Calculations on monoclinic AlWN3 (space group P21/m) with HSE06 yield a conduction-band effective mass of 0.63 mₑ.

Calculations on tetragonal Cu2AlBS4 (space group I-4) ((001) biaxial strain, ε = +1.6%) with HSE06 (remark: without LO-TO splitting) yield a highest Γ-point phonon frequency of 633 1/cm.

Calculations on NbWMo (space group P3m1) with r2SCAN yield an in-plane ρλ product of 8.029 10⁻¹⁶ Ω m² and a bulk resistivity × MFP, c direction of 7.838 10⁻¹⁶ Ω m².

With DD-PBE0, we obtain for monoclinic CaMg3C6 (space group Pm) a calculated Eg of 2.33 eV.

With HSE06, we obtain for tetragonal Sr2SeH2 (space group I4/mmm) a calculated Eg of 3.13 eV.

With r2SCAN, we obtain for rhombohedral YAl3O6 (space group R-3) a mean atomic volume of 10.5 A^3/atom.

With HSE06, we obtain for trigonal RbMgInCl6 (space group P312) (constrained to the RbMgBiCl6 lattice) a calculated Eg of 5.09 eV.

With HSE12s, we obtain for Ba3SrZn2P2Sb2 (space group Pm) a mean atomic volume of 33.4 A^3/atom.

Calculations on BaMgS2O8 (space group P-3m1) with r2SCAN yield a conduction-band effective mass of 0.54 mₑ.

Calculations on tetragonal BaTaO3 (space group P4/mmm) with r2SCAN+D3(BJ)-ATM yield an E_f of -3.18 eV atom⁻¹.

With HSE06, we obtain for tetragonal ordered LiMg0.5Cd0.5Sb (space group P-4m2) a calculated minimum direct energy gap of 1.619 eV.

With PBEsol, we obtain for TiZn2Sb (space group P4/mmm) (remark: without LO-TO splitting) a highest Γ-point phonon frequency of 222 1/cm.